DFT-PBE predicts that SrB4O7 in C2 has a formation energy of -2.59 eV/atom. Experimentally, SrB4O7 (orthorhombic, Pmn21) has a formation enthalpy of -3332.6 kJ/mol (298 K). DFT-r2SCAN predicts that inverse perovskite La3NSn has a formation energy of -1.15 eV/atom. DFT-r2SCAN predicts that CrIr3KP4 in P2 has a formation energy of -0.53 eV/atom. DFT-r2SCAN gives HgO8V4 in I4/m a formation energy of -2.38 eV/atom. DFT-PBE predicts that magnesium hydroxyfluoride in Pnma has a formation energy of -2.41 eV/atom. r2SCAN+U predicts that CrVW2O8 in Cmmm has a formation energy of -2.30 eV/atom. DFT-r2SCAN gives B6O in R-3m a formation energy of -0.75 eV/atom. DFT-r2SCAN gives BeGeO4Sr in Cc a formation energy of -2.64 eV/atom.